Calculated properties

Within r²SCAN, the MnAg2GeS4 (110) surface [I-4, No. 82] (a half layer of AgMn termination above S, from the bulk band edges) is found to have an ionization potential of 6.34 eV.

Within HSE06, the (100) surface of K4SrU3O12 [Im-3m] (ending in K4O2 over O, from the bulk band edges) is found to have an ionization potential of 5.07 eV.

Within r²SCAN, the ordered BaHf0.25Ti0.75O3 (110) surface [I4mm, No. 107] (a half layer of O termination above Ba2Ti2O2, from the bulk band edges) is found to have an ionization potential of 5.95 eV.

Within r2SCAN+rVV10, a (001) slab of TiS3 (titanium sulfide) [P2_1/m, No. 11] (2 S termination above Ti, from the bulk band edges) is found to have an ionization potential of 5.60 eV.

Within r2SCAN+rVV10, the rock-salt BaSe (100) surface [Fm-3m, No. 225] (BaSe termination above BaSe, from the bulk band edges) is found to have an ionization potential of 4.62 eV. Experimentally, BaSe (cubic, Fm-3m) has an ionisation energy of 4.7 eV (298 K, photoelectric threshold).

the Zn4P6N12Se (100) surface [I-43m, No. 217] (a half layer of P termination above 2 Zn, from the bulk band edges) was studied in r²SCAN, where its ionization potential equals 6.69 eV.

A (10-11) slab of Na2Mn3Cl8 (sodium manganese chloride) [R-3m, No. 166] (Na termination above 2 Cl, from the bulk band edges) was studied in HSE06, where its ionization potential equals 7.12 eV.

the ZnAg2SiO4 (011) surface [Pc, No. 7] (a half layer of Ag termination above Ag and O, from the bulk band edges) was studied in HSE06, where its ionization potential equals 6.25 eV.

Within HSE06, the (10-11) surface of CoAs2O6 [P-31m] (ending in half a plane of Co over O, from the bulk band edges) is found to have an ionization potential of 8.88 eV.

The (110) surface of Hg3BeS4 [I-42m] (ending in S over 2 Hg, from the bulk band edges) was studied in r²SCAN, where its ionization potential equals 6.08 eV.

Within r2SCAN+U, the (100) surface of Mg2TiO2(BO3) [Pbam] (ending in half a plane of Mg over 2 O, O, 2 O, B, Ti, Ti, B, 2 O, O, 2 O, 4 Mg and 2 O, from the bulk band edges) is found to have an ionization potential of 3.68 eV.

A (001) slab of InTiVF6 (indium titanium vanadium fluoride) [C2/c, No. 15] (a half layer of In termination above 3 F, from the bulk band edges) was studied in r2SCAN+U, where its ionization potential equals 4.28 eV.

the UNaP3O11 (100) surface [P2_1/c, No. 14] (2 O termination above O, from the bulk band edges) was studied in HSE06, where its ionization potential equals 8.57 eV.

A (001) slab of CoTa2O6 (cobalt tantalum oxide) [P4_2/mnm, No. 136] (a half layer of CoO2 termination above TaO2, from the bulk band edges) was studied in r2SCAN+U, where its ionization potential equals 6.73 eV.

Within HSE06, the (110) surface of Zn2SnGeN4 [Pmn21] (ending in Sn over N, from the bulk band edges) is found to have an ionization potential of 5.53 eV.

Within r²SCAN, the (031) surface of RbLi6(BO3)2F [Pnma] (ending in 2 Li over Rb, from the bulk band edges) is found to have an ionization potential of 5.01 eV.